First-principles data

Within rev-vdW-DF2, GeBi2Sb2Te7 (space group P3m1) (+2% biaxial strain in the (0001) plane, other dimensions held) (remark: doubtful: the gap is so narrow that the bands may be inverted) is found to have a harmonic mean of the directional hole effective masses of 0.088 m_0. Within r²SCAN, Cd2SSe3Zn2 (space group Pm) is found to have a harmonic mean of the directional hole effective masses of 0.350 m_0. Within LDA, Mo3Se3Te5W (space group P3m1) (applied [1-100]–[0001] shear of +1.12%) (remark: doubtful) is found to have a harmonic mean of the directional hole effective masses of 2.370 m_0. GaN2Y (space group I41/amd) was studied in LDA, where its harmonic mean of the directional hole effective masses equals 0.546 m_0.